| compound | space group | system | functional | remark | result |
|---|---|---|---|---|---|
| YAl3N4 | Cm, No. 8 | point defect B_{i}, an ordered alloy, in the growth that favours it most, with chemical potentials relative to the elements of -0.43 eV for B | r²SCAN with HSE06 band edges | a lower state may be missing; the host itself is unstable; the chemical potentials are unsure; not checked against measurements | formation energy E_f of the defect with charge +1 for a Fermi level at the top of the valence band -0.28 eV; formation energy E_f of the defect with charge 0 for a Fermi level at the top of the valence band 2.83 eV; formation energy E_f of the defect with charge -1 for a Fermi level at the top of the valence band 6.09 eV; formation energy E_f of the defect with charge -2 for a Fermi level at the top of the valence band 9.78 eV |
| HfZrO4 | P-1, No. 2 | point defect La_{Hf}, an ordered alloy, in the growth that favours it most, with chemical potentials relative to the elements of -8.08 eV for La and -9.21 eV for Hf | r²SCAN with HSE06 band edges + a polaron self-interaction correction | not checked against measurements | formation energy E_f of the defect with charge 0 for a Fermi level at the top of the valence band 2.99 eV |